DFT results

- Cr3Rh4 [I4/mmm]: mBEEF (remark: doubtful: it includes the strain energy of another functional's geometry) formation energy 0.12 eV/atom
- Zr3PTe14 [Cm, No. 8], middle pair: r2SCAN+rVV10 (remark: doubtful: it includes the strain energy of another functional's geometry) interaction energy of the pair (negative for attraction) -0.003 eV
- Pd8AuSn6 [R-3, No. 148], neutral Pd monovacancy (VPd) (8-fold site), 30-atom simulation cell, with respect to the elemental phases: HSE06 (remark: doubtful: it includes the strain energy of another functional's geometry) formation energy 1.31 eV
- Ga3AlPSb3 [P3m1, No. 156], (11-20) surface plane, 4.2 Å thin film: HISS+SOC (remark: doubtful: this k-mesh is coarse for a metal) electron affinity 3.59 eV
- MgCdZn2Te4 [P3m1, No. 156], (11-20) surface plane, 4.4 Å thin film: r²SCAN surface energy 0.24 J/m2
- Sn6SiGe7 [R3m, No. 160]: SevenNet-l3i5+D3(BJ) (machine-learned potential) shear modulus (Hill average) 15.77 GPa, Young's modulus (Hill average) 43.27 GPa, elastic constant C11 77.54 GPa, elastic constant C12 43.26 GPa, elastic constant C13 44.05 GPa, elastic constant C33 88.50 GPa
- CoNi2Al4 [C2/m, No. 12]: r²SCAN density of states within about 0.2 eV of the Fermi level 0.330 states/eV per atom
- Ba2ScBiO2Te3 [Cm, No. 8]: PBEsol energy of mixing from Ba2Bi2O2Te3 and Ba2Sc2O2Te3 in the C2/m structure 8.849 meV/atom
- Rb2MgCdF6 [P4/mmm, No. 123], neutral Rb monovacancy (VRb), periodic cell with 40 atoms: vdW-DF-C09 (remark: doubtful) net spin moment of the cell 0.390 μB, largest spin moment on one atom 0.058 μB
- Fe7Ir [P4/mmm, No. 123]: TM density of states within about 0.4 eV of the Fermi level 0.803 states/eV per atom, spin polarisation near the Fermi level 8.94 %, largest spin moment on one atom 2.620 μB
- Cd7Se6Te [R3m, No. 160], Cu atom occupying a Cd lattice site (CuCd) (site 5 of 7), 1-in-21 replacement: PET-OMat-S (machine-learned potential) substitution energy 1.38 eV
- La2Rh2Au [Cmmm]: PBEsol volume 22.1 Å³/atom
- Mo3S3I [R-3, No. 148], neutral I monovacancy (VI), 28-atom simulation cell, with respect to the elemental phases: PBEsol formation energy 3.10 eV
- eta2-AlCu [C2/m], In substituting for Cu (site 3 of 3), 1 in 15: r2SCAN+SOC (remark: doubtful: it includes the strain energy of another functional's geometry) substitution energy 2.19 eV
- Sn2GeSi11 [P1], In substituting for Sn (next to 2 Si and 2 Sn), 1 in 4: GAM density of states within about 0.4 eV of the Fermi level 0.049 states/eV per atom
- Fe4Pd4Ni5, film with its surfaces parallel to the (100) planes, ≈9-Å-thick layer with the outermost Fe substituted by Mn, indices in the ordered crystal's lattice basis: PBEsol work function 4.53 eV
- In4SnTe5 [I4/mmm, No. 139], (001) surface plane, 15.5 Å thin film: HSE06 (remark: doubtful: it includes the strain energy of another functional's geometry) surface energy 0.18 J/m2
- Al5P4As [Cm, No. 8], (010) surface plane, 3.9 Å thin film: PBEsol electron affinity 3.85 eV
- Sr3MnFeO7 [I4mm, No. 107]: vdW-DF-cx density of states within about 0.4 eV of the Fermi level 0.229 states/eV per atom, largest spin moment on one atom 2.791 μB
- Ga8Al3 [C2/m], (100) surface, 12.8 Å film: TM work function 4.33 eV
- Ba2SrFeO6 [I4/m, No. 87], (100) surface plane, 5.9 Å thin film: r²SCAN (remark: doubtful) surface energy 0.95 J/m2
- MgPtIn [F-43m, No. 216], (110) surface plane, 13.4 Å thin film: HSE06 calculated band gap 0.00 eV
- TaCuZn2 [Cmmm, No. 65]: r²SCAN lattice constant a 3.979 Å, lattice constant b 3.985 Å, lattice constant c 7.111 Å, density 11.05 g/cm³, mean distance to the nearest neighbour 2.601 Å, mean distance from Cu to its 12 nearest neighbours 2.626 Å
- Ta2NbGa2 [P4/mbm, No. 127], Ti atom occupying a Ta lattice site (TiTa), 1-in-12 replacement: r²SCAN lattice constant a 6.879 Å, lattice constant c 3.491 Å, mean distance from the doped site to its 6 nearest neighbours 2.657 Å, change in volume per atom -0.102 %